Simulation summary

We ran HSE06 on a neutral F vacancy (next to 3 Li and 1 Mn) in monoclinic Li2MnF5 (C2/c) (32-atom cell, from the pure elements) (remark: doubtful: it includes the strain energy of another functional's geometry) and found that its E_form is 3.32 eV.